DFT results

| formula | space group | functional | elastic shear modulus [GPa] | modulus of elasticity in tension [GPa] | lab value |
|---|---|---|---|---|---|
| TiMo₇ | P4/mmm | r²SCAN | 109 | 285 | - |
| Cu₂MnSiS₄ | I4̄ | r²SCAN | 31 | 83 | - |
| Li₅Fe₃Sb₂O₁₀ | P1 | r²SCAN+U | 45 | 115 | - |
| Cr2Pt2AlGe | P-6m2 | r²SCAN | 63 | 166 | - |
| Y₄ZnSi₃ | Pmm2 | r²SCAN | 60 | 146 | - |
| TiGaSi | Cmcm | GGA-PBEsol | 91 | 222 | - |
| CaMgO₂ | Pmmn | r²SCAN | 93 | 226 | - |
| RbNbSe3 | Cmc21 | r²SCAN+rVV10 | 11 | 28 | - |
| ZrVP | Pnma | r²SCAN | 115 | 286 | - |
| M'-LuTaO₄ | P2/c | r²SCAN | 70 | 179 | - |
| Cu₂SnTeSe₂ | Imm2 | r²SCAN | 25 | 65 | - |
| WSi | P4/nmm | r²SCAN | 182 | 442 | - |
| Cu₂SiSe₃ | Cc | r²SCAN+rVV10 | 32 | 83 | - |
| B₂O₃-I | - | r²SCAN | 51 | 115 | B2O3 (amorphous): shear modulus = 7 GPa, Young's modulus = 17.4 GPa (293 K) |
| B2 NiAl | Pm3̄m | r²SCAN | 85 | 220 | shear modulus = 71.5 GPa (B2, 298 K), Young's modulus = 206 GPa (B2) |
| GeSb₄Se₇ | P3̄m1 | r²SCAN+rVV10 | 24 | 60 | - |
| Ba2NbN3 | C2/c | r²SCAN | 31 | 81 | - |
| 1T-MoS₂ | - | r²SCAN+rVV10 | 38 | 92 | MoS2 (phase not stated): Young's modulus = 270 GPa (ultrathin 2D layer) |
| orthorhombic VIr | - | r²SCAN | 132 | 342 | - |
| NaIn₅S₈ | F4̄3m | r²SCAN+rVV10 | 17 | 47 | - |
| Li₂BaMg₁₀ | Fmmm | r²SCAN | 14 | 36 | - |
| Ba₆Ga₂O₈(O₂) | I4/m | r²SCAN | 25 | 67 | - |
| 2H-WSe₂ | - | r²SCAN+D4 | 36 | 87 | WSe2 (P63/mmc): Young's modulus = 258.6 GPa (monolayer) |
| Sr2Bi3Nb3O14 | P-1 | r²SCAN | 28 | 73 | - |